Crystal, Space group, Case, Method, Thermal expansion anisotropy (α_max − α_min along the cell axes) from 300 K to 1600 K in MD with a universal potential [ppm/K]
orthorhombic indium nitride (InN), Pbca, temperature: 1600, PET-MAD, 1.9